First-principles data

With r2SCAN+U, we obtain for TcFeO3 (space group Cc, No. 9) an atomic volume of 10.8 Å^3/atom. With r2SCAN+DMFT at 600 K with a fixed double counting, we obtain for Mn4YC4 (space group I4/m, No. 87) (double counting: fixed, bands: r2scan, kelvin: 600) a magnetic-ion contribution to the states at the poorer edge of the DMFT gap (0 if there is no gap or a wide band sets it) of 0.00 %. With r2SCAN+U, we obtain for Zr11VO24 (space group P1) (remark: the magnetic order is undecided) a maximum on-site magnetic moment of 0.76 Bohr magnetons, a saturation magnetic polarisation J_s of 0.03 T and a FM stabilisation energy against the most favourable competing order of 0.0 meV per magnetic atom. With r2SCAN+rVV10, we obtain for Ir2Ni2S5 (space group C2/c, No. 15) a total magnetic moment per atom of 0.00 μ_B/atom.